DFT results

Compound	Symmetry	Theory	Result
MgZr4Ir5	P4/mmm	r²SCAN	product of resistivity and electron mean free path along the least favourable axis 93.6 ×10⁻¹⁶ Ω m²
CsRbCaBr₄	I4mm	r2SCAN+rVV10	electron effective mass mn* (density of states) 0.39 m_e; effective conduction band density of states (300 K) 6.1e+18 cm⁻³; energy offset of the second conduction band from the first 0.25 eV; hole mass 4.2 m_e; hole density-of-states effective mass 5.7 m_e; effective valence band density of states (300 K) 3.4e+20 cm⁻³
KBiMn₂Cl₈	P1̄	HSE	calculated E_gap 4.0 eV
Sc₅HfNi₆	Immm	r²SCAN	volume per atom 16 Å³ per atom
UB2O6	C2/c	r2SCAN+rVV10	second-order elastic constant C46 -1.0 GPa
CsPt2Te3	R-3m	r2SCAN+rVV10	energy above the hull (EAH) 0.0 meV per atom; atomization energy per atom 4.10 eV per atom; crystal density 7.72 g/cm³; formation energy per atom including spin-orbit coupling -0.646 eV per atom
GaSiSe₃	C2/m	r2SCAN+rVV10	minimum silicon–selenium bond distance d_min 2.29 angstrom; NN Ga–Ga separation 2.41 angstrom
C13H15N3O2S	P-1	r2SCAN+rVV10	number of 2p electrons per nitrogen atom in filled states 3.7; occupied N 2p band center relative to the valence band maximum -3.94 eV; number of 3p electrons per sulfur atom in filled states 1.5; occupied S 3p band center relative to the valence band maximum -7.57 eV